Computed values

formula; space group; case; theory; remark; density of states within about 0.4 eV of the Fermi level [states/eV per atom]
NiAu7; Fm-3m; Ag substituting for Au (next to 10 Au and 2 Ni), 1 in 28; DFT (r2SCAN); doubtful; 0.464
NbAu2; #191; antimony substitutional on niobium, 25% Sb doping; OFR2; -; 0.512
Sn3Ge11; #160; neutral germanium vacancy (site 7 of 11), 42-atom simulation cell; HISS; -; 0.140
Al5N2PSbAs; #8; -; OFR2; -; 0.170
MgTiPd; #129; -; DFT (r2SCAN); doubtful; 0.496
In5Ga3Te8; #139; neutral indium-on-tellurium antisite defect (next to 1 Ga and 5 In), 32-atom simulation cell; DFT (r2SCAN); -; 0.383
Ti2RhPtCu2Al2; #115; -; vdW-DF-cx; -; 0.554
ZrVGe; #139; titanium substitutional on vanadium, 1-in-10 replacement; hybrid DFT (HSE06); -; 0.432
Sr2CaNbO6; #14; neutral strontium-on-calcium antisite defect, 40-atom simulation cell; HISS; -; 0.475
Zr2Zn3Al3; #47; -; DFT-PBEsol; -; 0.284
SrScSb; P4/nmm; -; DFT (r2SCAN); -; 0.957
Y2SbTe; #166; neutral tellurium-on-antimony antisite defect, 28-atom simulation cell; DFT (r2SCAN); -; 0.398